Calculated properties

Sr2TiSnO6 in P4/mmm, on the lattice of Ba2TiSnO6 by LAK (remark: doubtful) -> electron band mass 0.77 m0
MoP2 in C2/m, -2% [010] uniaxial strain by DFT (PBEsol) -> DOS near EF (about ±0.2 eV) 0.208 states/eV per atom, strain energy 5.655 meV per atom, stress along the uniaxial loading direction (positive for tension) -6.339 GPa